hybrid DFT (HSE06) predicts that CaTiN2 (space group P3m1) has a conduction-band effective mass of 1.89 m_0.

DFT (PBEsol) gives VMo2NbO8 (space group P2/m) (+0.5% biaxial strain in the (100) plane) a D(E) averaged from about 0.4 eV below to about 0.4 eV above EF of 0.575 states/eV per atom, an energy difference ΔE with respect to the unstrained lattice of 0.414 meV/atom and a mean in-plane stress (negative in compression) of 1.420 GPa.

DFT (r2SCAN) gives Ti5Nb (space group Amm2) a longest Nb–X distance (X = first-shell neighbor) of 3.659 Å.

DFT (PBEsol) gives LHO (space group P21, monoclinic) (at the lattice parameters of La2Ti2O7) a conduction-band effective mass of 2.27 m_0.

hybrid DFT (HSE06) gives WMn2Ge (space group P4/mmm, tetragonal) (+1.5% isotropic strain within the (001) plane) a D(E) averaged from about 0.2 eV below to about 0.2 eV above EF of 0.147 states/eV per atom.

DFT (r2SCAN) predicts that Ta2NbIr3Ga3 (space group Amm2, orthorhombic) (at the lattice parameters of Ta2NbIr3Al3) has a mean NN distance of 2.664 Å and a mean bond length between the Ga site and its 12 nearest neighbours of 2.818 Å.

DFT (r2SCAN) gives Cu3Ir4 (space group I4/mmm, tetragonal) a D(E) averaged from about 0.2 eV below to about 0.2 eV above EF of 0.755 states/eV per atom.

DFT (r2SCAN) predicts that Cs4Au2PBi (space group Amm2, orthorhombic) has a V/N of 40.1 Å3/atom.

vdW-DF-cx gives Cu2AlBS4 (space group Aem2, orthorhombic) a V/N of 16.1 Å3/atom.

DFT (PBEsol) predicts that Ca8BiSbTe4Br2 (space group C222) (remark: doubtful) has a conduction-band effective mass of 0.27 m_0.

DFT (r2SCAN) gives Ir2CoAl4 (space group P4/mmm) a magnetic moment of 0.09 Bohr magnetons per atom.

DFT (PBEsol) gives FeCoSi (space group P3m1, trigonal) (+2% (11-20) biaxial strain, out-of-plane dimension fixed) a magnetic moment of 0.97 Bohr magnetons per atom.